Calculated properties

B2 FeRh by DFT-PBE → bulk modulus 198 GPa